We ran r2SCAN+rVV10 on an N atom (in C8H19HfN2; bonded to 2 C and Hf) of the adsorbed product of the step O-Hf(NEt2)3* → O-Hf(NEt2)(NEtCHMe)* + HNEt2 (earlier: Hf(NEt2)4 binds at O-H and loses NEt2 as HNEt2) on α-cristobalite SiO2(101) with 4.9 single silanols per nm² (coverage 0.61 per nm²) (remark: the product may have lower forms) and found that its smallest bond length d(N–C) is 1.44 angstrom, its length of the longest nitrogen–carbon bond is 1.47 angstrom, its nitrogen–hafnium bond length is 1.94 angstrom and its height along the surface normal, measured from the adsorbate-free slab's topmost heavy atom is 2.7 angstrom.